Simulation summary

1. the gas-phase reaction [La(NHMe)3]2 → 2 La(NHMe)3: a collision-limit estimate on PBE0-D3(BJ) (remark: not checked against measurements) log₁₀ of the upper-bound high-pressure-limit rate coefficient in s⁻¹ at 200 °C -3.7, log₁₀ of the upper-bound high-pressure-limit rate coefficient in s⁻¹ at 300 °C 0.1, log₁₀ of the upper-bound high-pressure-limit rate coefficient in s⁻¹ at 400 °C 2.8
2. gas-phase reaction AlMe2(SiMe3) → AlMe2 + SiMe3: a collision-limit estimate on ωB97M-V//PBE0-D3(BJ) (remark: not checked against measurements) log₁₀ of the upper-bound high-pressure-limit rate coefficient in s⁻¹ at 200 °C -14.7, log₁₀ of the upper-bound high-pressure-limit rate coefficient in s⁻¹ at 300 °C -9.0, log₁₀ of the upper-bound high-pressure-limit rate coefficient in s⁻¹ at 400 °C -5.0
3. gas-phase reaction Co(MeCp)(chd) → Co(chd) + MeCp, chd: 1,3-cyclohexadiene: a collision-limit estimate on r²SCAN-D4//PBE0-D3(BJ) (remark: not checked against measurements; a ground state's spin is unsure) log₁₀ of the upper-bound high-pressure-limit rate coefficient in s⁻¹ at 200 °C -26.4, log₁₀ of the upper-bound high-pressure-limit rate coefficient in s⁻¹ at 300 °C -18.0, log₁₀ of the upper-bound high-pressure-limit rate coefficient in s⁻¹ at 400 °C -12.2
4. gas-phase reaction GeMe3(iPr-amd) → GeMe3 + iPr-amd, iPr-amd: N,N'-diisopropylacetamidinato: a collision-limit estimate on r²SCAN-D4//PBE0-D3(BJ) (remark: not checked against measurements) log₁₀ of the upper-bound high-pressure-limit rate coefficient in s⁻¹ at 200 °C -11.0, log₁₀ of the upper-bound high-pressure-limit rate coefficient in s⁻¹ at 300 °C -5.4, log₁₀ of the upper-bound high-pressure-limit rate coefficient in s⁻¹ at 400 °C -1.5
5. the gas-phase reaction WO(OiPr)4 → WO(OiPr)3 + OiPr: a collision-limit estimate on PBE0-D3(BJ) (remark: not checked against measurements) log₁₀ of the upper-bound high-pressure-limit rate coefficient in s⁻¹ at 200 °C -18.8, log₁₀ of the upper-bound high-pressure-limit rate coefficient in s⁻¹ at 300 °C -11.8, log₁₀ of the upper-bound high-pressure-limit rate coefficient in s⁻¹ at 400 °C -6.9
6. gas-phase reaction Ti(MeCp)(NH2)3 → Ti(MeCp)(NH2)2 + NH2: a collision-limit estimate on CCSD(T)//PBE0-D3(BJ) (remark: not checked against measurements) log₁₀ of the upper-bound high-pressure-limit rate coefficient in s⁻¹ at 200 °C -17.2, log₁₀ of the upper-bound high-pressure-limit rate coefficient in s⁻¹ at 300 °C -11.0, log₁₀ of the upper-bound high-pressure-limit rate coefficient in s⁻¹ at 400 °C -6.7
7. gas-phase reaction TeH(NEtMe) → TeH + NEtMe: a collision-limit estimate on ωB97M-V//PBE0-D3(BJ) (remark: not checked against measurements; spin-orbit coupling is treated only roughly) log₁₀ of the upper-bound high-pressure-limit rate coefficient in s⁻¹ at 200 °C 0.5, log₁₀ of the upper-bound high-pressure-limit rate coefficient in s⁻¹ at 300 °C 3.5, log₁₀ of the upper-bound high-pressure-limit rate coefficient in s⁻¹ at 400 °C 5.6
8. gas-phase reaction SrEt2 → SrEt + Et: a collision-limit estimate on ωB97M-V//PBE0-D3(BJ) (remark: not checked against measurements) log₁₀ of the upper-bound high-pressure-limit rate coefficient in s⁻¹ at 200 °C -1.1, log₁₀ of the upper-bound high-pressure-limit rate coefficient in s⁻¹ at 300 °C 2.4, log₁₀ of the upper-bound high-pressure-limit rate coefficient in s⁻¹ at 400 °C 4.8
9. the gas-phase reaction [Mg(NiPr2)2]2 → 2 Mg(NiPr2)2: a collision-limit estimate on PBE0-D3(BJ) (remark: not checked against measurements) log₁₀ of the upper-bound high-pressure-limit rate coefficient in s⁻¹ at 200 °C 1.9, log₁₀ of the upper-bound high-pressure-limit rate coefficient in s⁻¹ at 300 °C 5.3, log₁₀ of the upper-bound high-pressure-limit rate coefficient in s⁻¹ at 400 °C 7.7
10. gas-phase reaction AsMe2(iPr) → AsMe2 + iPr: a collision-limit estimate on CCSD(T)//PBE0-D3(BJ) (remark: not checked against measurements) log₁₀ of the upper-bound high-pressure-limit rate coefficient in s⁻¹ at 200 °C -8.3, log₁₀ of the upper-bound high-pressure-limit rate coefficient in s⁻¹ at 300 °C -3.4, log₁₀ of the upper-bound high-pressure-limit rate coefficient in s⁻¹ at 400 °C 0.1
11. gas-phase reaction [Ti(NH2)4]2 → 2 Ti(NH2)4: a collision-limit estimate on r²SCAN-D4//PBE0-D3(BJ) (remark: not checked against measurements; at the collision or kT/h limit) log₁₀ of the upper-bound high-pressure-limit rate coefficient in s⁻¹ at 400 °C 13.1
12. gas-phase reaction TiCpH3 → TiCpH2 + H: a collision-limit estimate on CCSD(T)//PBE0-D3(BJ) (remark: not checked against measurements) log₁₀ of the upper-bound high-pressure-limit rate coefficient in s⁻¹ at 200 °C -9.1, log₁₀ of the upper-bound high-pressure-limit rate coefficient in s⁻¹ at 300 °C -4.4, log₁₀ of the upper-bound high-pressure-limit rate coefficient in s⁻¹ at 400 °C -1.0
13. gas-phase reaction GeH2 → GeH + H: a collision-limit estimate on ωB97M(2)//PBE0-D3(BJ) (remark: not checked against measurements) log₁₀ of the upper-bound high-pressure-limit rate coefficient in s⁻¹ at 200 °C -15.9, log₁₀ of the upper-bound high-pressure-limit rate coefficient in s⁻¹ at 300 °C -10.4, log₁₀ of the upper-bound high-pressure-limit rate coefficient in s⁻¹ at 400 °C -6.4
14. gas-phase reaction SnMe3(Me-amd) → SnMe2(Me-amd) + Me, Me-amd: N,N'-dimethylacetamidinato: a collision-limit estimate on PBE0-D3(BJ) (remark: not checked against measurements) log₁₀ of the upper-bound high-pressure-limit rate coefficient in s⁻¹ at 200 °C -11.2, log₁₀ of the upper-bound high-pressure-limit rate coefficient in s⁻¹ at 300 °C -5.9, log₁₀ of the upper-bound high-pressure-limit rate coefficient in s⁻¹ at 400 °C -2.2
15. gas-phase reaction SbMe2Et → SbMe2 + Et: a collision-limit estimate on PBE0-D3(BJ) (remark: not checked against measurements) log₁₀ of the upper-bound high-pressure-limit rate coefficient in s⁻¹ at 200 °C -5.6, log₁₀ of the upper-bound high-pressure-limit rate coefficient in s⁻¹ at 300 °C -1.3, log₁₀ of the upper-bound high-pressure-limit rate coefficient in s⁻¹ at 400 °C 1.7
16. gas-phase reaction TaMe2 → TaMe + Me: a collision-limit estimate on r²SCAN-D4//PBE0-D3(BJ) (remark: not checked against measurements; a ground state's spin is unsure) log₁₀ of the upper-bound high-pressure-limit rate coefficient in s⁻¹ at 200 °C -16.7, log₁₀ of the upper-bound high-pressure-limit rate coefficient in s⁻¹ at 300 °C -10.8, log₁₀ of the upper-bound high-pressure-limit rate coefficient in s⁻¹ at 400 °C -6.7
17. gas-phase reaction AsH2(SiH3) → AsH2 + SiH3: a collision-limit estimate on r²SCAN-D4//PBE0-D3(BJ) (remark: not checked against measurements) log₁₀ of the upper-bound high-pressure-limit rate coefficient in s⁻¹ at 200 °C -10.8, log₁₀ of the upper-bound high-pressure-limit rate coefficient in s⁻¹ at 300 °C -5.9, log₁₀ of the upper-bound high-pressure-limit rate coefficient in s⁻¹ at 400 °C -2.5
18. gas-phase reaction Hf(NMe2)3(OSiH3) → Hf(NMe2)2(OSiH3) + NMe2: a collision-limit estimate on r²SCAN-D4//PBE0-D3(BJ) (remark: not checked against measurements) log₁₀ of the upper-bound high-pressure-limit rate coefficient in s⁻¹ at 200 °C -19.9, log₁₀ of the upper-bound high-pressure-limit rate coefficient in s⁻¹ at 300 °C -12.9, log₁₀ of the upper-bound high-pressure-limit rate coefficient in s⁻¹ at 400 °C -8.0
19. the gas-phase reaction Ir(dmap)3 → Ir(dmap)2 + dmap, dmap: 1-dimethylamino-2-propoxo: a collision-limit estimate on ωB97M-V//PBE0-D3(BJ) (remark: not checked against measurements; the functionals disagree widely) log₁₀ of the upper-bound high-pressure-limit rate coefficient in s⁻¹ at 200 °C -2.6, log₁₀ of the upper-bound high-pressure-limit rate coefficient in s⁻¹ at 300 °C 1.9, log₁₀ of the upper-bound high-pressure-limit rate coefficient in s⁻¹ at 400 °C 5.0
20. gas-phase reaction Zr(nPr)Cl3 → ZrCl3 + nPr: a collision-limit estimate on PBE0-D3(BJ) (remark: not checked against measurements) log₁₀ of the upper-bound high-pressure-limit rate coefficient in s⁻¹ at 200 °C -10.8, log₁₀ of the upper-bound high-pressure-limit rate coefficient in s⁻¹ at 300 °C -5.6, log₁₀ of the upper-bound high-pressure-limit rate coefficient in s⁻¹ at 400 °C -1.9
21. gas-phase reaction NbF5(thf) → NbF5 + THF, thf: tetrahydrofuran: a collision-limit estimate on ωB97M(2)//PBE0-D3(BJ) (remark: not checked against measurements) log₁₀ of the upper-bound high-pressure-limit rate coefficient in s⁻¹ at 200 °C 5.7, log₁₀ of the upper-bound high-pressure-limit rate coefficient in s⁻¹ at 300 °C 7.9, log₁₀ of the upper-bound high-pressure-limit rate coefficient in s⁻¹ at 400 °C 9.4
22. gas-phase reaction TiF(OMe)3 → TiF(OMe)2 + OMe: a collision-limit estimate on ωB97M(2)//PBE0-D3(BJ) (remark: not checked against measurements) log₁₀ of the upper-bound high-pressure-limit rate coefficient in s⁻¹ at 200 °C -23.9, log₁₀ of the upper-bound high-pressure-limit rate coefficient in s⁻¹ at 300 °C -16.2, log₁₀ of the upper-bound high-pressure-limit rate coefficient in s⁻¹ at 400 °C -10.8
23. the gas-phase reaction SiMe3F → SiMe3 + F: a collision-limit estimate on PBE0-D3(BJ) (remark: not checked against measurements) log₁₀ of the upper-bound high-pressure-limit rate coefficient in s⁻¹ at 200 °C -53.2, log₁₀ of the upper-bound high-pressure-limit rate coefficient in s⁻¹ at 300 °C -40.9, log₁₀ of the upper-bound high-pressure-limit rate coefficient in s⁻¹ at 400 °C -32.2
24. gas-phase reaction TiCl3(NH2) → TiCl2(NH2) + Cl: a collision-limit estimate on ωB97M-V//PBE0-D3(BJ) (remark: not checked against measurements) log₁₀ of the upper-bound high-pressure-limit rate coefficient in s⁻¹ at 200 °C -24.1, log₁₀ of the upper-bound high-pressure-limit rate coefficient in s⁻¹ at 300 °C -17.1, log₁₀ of the upper-bound high-pressure-limit rate coefficient in s⁻¹ at 400 °C -12.1
25. gas-phase reaction WOCl4(NCMe) → WOCl4 + MeCN, NCMe: acetonitrile: a collision-limit estimate on ωB97M(2)//PBE0-D3(BJ) (remark: not checked against measurements) log₁₀ of the upper-bound high-pressure-limit rate coefficient in s⁻¹ at 200 °C 9.2, log₁₀ of the upper-bound high-pressure-limit rate coefficient in s⁻¹ at 300 °C 10.5, log₁₀ of the upper-bound high-pressure-limit rate coefficient in s⁻¹ at 400 °C 11.5
26. gas-phase reaction Os(PF3)5 → Os(PF3)4 + PF3: a collision-limit estimate on CCSD(T)//PBE0-D3(BJ) (remark: not checked against measurements) log₁₀ of the upper-bound high-pressure-limit rate coefficient in s⁻¹ at 200 °C -3.3, log₁₀ of the upper-bound high-pressure-limit rate coefficient in s⁻¹ at 300 °C 0.7, log₁₀ of the upper-bound high-pressure-limit rate coefficient in s⁻¹ at 400 °C 3.5
27. gas-phase reaction NbCl5(NH2Me) → NbCl5 + MeNH2: a collision-limit estimate on ωB97M(2)//PBE0-D3(BJ) (remark: not checked against measurements) log₁₀ of the upper-bound high-pressure-limit rate coefficient in s⁻¹ at 200 °C 4.4, log₁₀ of the upper-bound high-pressure-limit rate coefficient in s⁻¹ at 300 °C 6.8, log₁₀ of the upper-bound high-pressure-limit rate coefficient in s⁻¹ at 400 °C 8.4
28. gas-phase reaction ZrCl2(NH2)2 → ZrCl(NH2)2 + Cl: a collision-limit estimate on CCSD(T)//PBE0-D3(BJ) (remark: not checked against measurements) log₁₀ of the upper-bound high-pressure-limit rate coefficient in s⁻¹ at 200 °C -37.3, log₁₀ of the upper-bound high-pressure-limit rate coefficient in s⁻¹ at 300 °C -27.9, log₁₀ of the upper-bound high-pressure-limit rate coefficient in s⁻¹ at 400 °C -21.3
29. gas-phase reaction [NbH5]2 → 2 NbH5: a collision-limit estimate on PBE0-D3(BJ) (remark: not checked against measurements) log₁₀ of the upper-bound high-pressure-limit rate coefficient in s⁻¹ at 200 °C -13.6, log₁₀ of the upper-bound high-pressure-limit rate coefficient in s⁻¹ at 300 °C -7.9, log₁₀ of the upper-bound high-pressure-limit rate coefficient in s⁻¹ at 400 °C -4.0
30. gas-phase reaction YBr2 → YBr + Br: a collision-limit estimate on CCSD(T)//PBE0-D3(BJ) (remark: not checked against measurements) log₁₀ of the upper-bound high-pressure-limit rate coefficient in s⁻¹ at 200 °C -29.6, log₁₀ of the upper-bound high-pressure-limit rate coefficient in s⁻¹ at 300 °C -21.8, log₁₀ of the upper-bound high-pressure-limit rate coefficient in s⁻¹ at 400 °C -16.3
31. gas-phase reaction InH2(OMe) → InH(OMe) + H: a collision-limit estimate on ωB97M-V//PBE0-D3(BJ) (remark: not checked against measurements) log₁₀ of the upper-bound high-pressure-limit rate coefficient in s⁻¹ at 200 °C -15.4, log₁₀ of the upper-bound high-pressure-limit rate coefficient in s⁻¹ at 300 °C -9.7, log₁₀ of the upper-bound high-pressure-limit rate coefficient in s⁻¹ at 400 °C -5.7
32. the gas-phase reaction SnFCl3 → SnCl3 + F: a collision-limit estimate on CCSD(T)//PBE0-D3(BJ) (remark: not checked against measurements) log₁₀ of the upper-bound high-pressure-limit rate coefficient in s⁻¹ at 200 °C -32.6, log₁₀ of the upper-bound high-pressure-limit rate coefficient in s⁻¹ at 300 °C -23.9, log₁₀ of the upper-bound high-pressure-limit rate coefficient in s⁻¹ at 400 °C -17.8